DFT results

formula & theory & remark & migration barrier of the pair of substitutional Si and a vacancy on Cu sites (along [001]) [eV] & migration barrier of the pair of substitutional Si and a vacancy on Cu sites (along [1-30]) [eV] & migration barrier of the Si interstitial or interstitialcy (along [001]) [eV] & migration barrier of the Si interstitial or interstitialcy (along [1-30]) [eV] \\
\hline
grain boundary diffusion of Si along the Σ5 (310)[001] symmetric tilt grain boundary in fcc Cu & RPBE & the same calculation in r2SCAN missed its lab check & 0.64 & 0.89 & 0.44 & 0.93 \\